DFT results

crystal & case & method & remark & result \\
\hline
β-Si3N4(0001) with 6.0 OH/nm² and 6.0 NH/nm² & reaction Ru(chd)(CO)3 → Ru(chd)(CO)2* + CO (Ru(chd)(CO)3 = tricarbonyl(1,3-cyclohexadiene)ruthenium), 1.50 nm² cell & rev-vdW-DF2//r2SCAN+rVV10 & not checked against measurements; the slab has a lower form & reaction energy from the separated reactants to the adsorbed products 0.90 eV; ΔE_rxn (separated reactants → separated products) 1.01 eV; energy of desorption of the volatile product 0.12 eV \\
amorphous mixed oxide of indium, gallium and zinc in the atomic proportions 5:1:3 & 24 Zn atoms, defect-free, quenched sample 3 & DFT-r2SCAN & such values missed their lab check; a learned potential made the glass & site-averaged absolute value of C_Q for ⁶⁷Zn (all Zn sites) 19.5 MHz; site-averaged magnitude of the ⁶⁷Zn NMR quadrupolar coupling C_Q (20 sites with 4 O in the first coordination shell) 20.4 MHz; site-averaged magnitude of the ⁶⁷Zn NMR quadrupolar coupling C_Q (4 sites with 5 O in the first coordination shell) 15.2 MHz \\
m-hafnium oxide & Mo in an interstitial position, charge +1, spin 1/2, about C1 symmetry, nucleus: O with 4 Hf at 2.14 to 2.36 Å, 2.82 Å from the atom with the most spin & DFT-HSE06 & - & ¹⁷O isotropic hyperfine coupling constant -25.8 MHz; axial component of the ¹⁷O hyperfine tensor, (A∥ − A_iso)/2 -5.85 MHz; quadrupolar coupling constant χ of oxygen-17 0.64 MHz; quadrupolar asymmetry parameter ηQ 0.60; spin density integrated over the atom's Voronoi cell 0.049 electrons; s-orbital spin population in the atom's PAW sphere 0.003 electrons \\
non-crystalline In-Ga oxide of metal composition In:Ga = 2:1 & O atom (bonded to 3 In and 1 Ga; 3.51 Å from the defect) at an O vacancy holding one H (charge +1; as H on metal; the missing O was bonded to 1 In and 2 Ga; nearest metals Ga at 2.1 Å, Ga at 2.5 Å, In at 3.1 Å, Ga at 3.2 Å and Ga at 3.6 Å) & HSE06 on r2SCAN geometries & such values missed their lab check; a learned potential made the glass & NQCC C_Q for ¹⁷O 3.40 MHz \\